{"compound": "rock-salt CsI", "method": "PW91", "hole eff. mass (directional harmonic avg.) [mₑ]": 1.181}
{"compound": "PtNiSi", "space_group": "P63/mmc", "system": "at 10 GPa", "method": "PBEsol", "total DOS at the Fermi energy [states/eV per atom]": 0.503}
{"compound": "SrAuAs", "space_group": "P63/mmc", "system": "-3% biaxial strain in the (10-10) plane", "method": "PBE", "computed E_g [eV]": 0.0}
{"compound": "Sn4S7Te", "space_group": "R3m", "method": "PBEsol", "average volume per atom [Å^3/atom]": 24}